Simulation summary

With HSE06, we obtain for N on O's site in amorphous GeO2 (remark: this method missed its lab check; a learned potential made the glass; often inside a band) a 1σ site-to-site variation in the vertical trap level above E_V, charge state change 0 to +1 of 0.09 eV.

With HSE06, we obtain for gallium incorporated on the silicon site (GaSi) in Hf0.1667Si0.1667O0.6667 glass (remark: this method missed its lab check; a learned potential made the glass; only 3 of 6 sites gave a value; often inside a band) a 1σ site-to-site variation in the vertical trap level above E_V, charge state change -2 to -3 of 0.36 eV.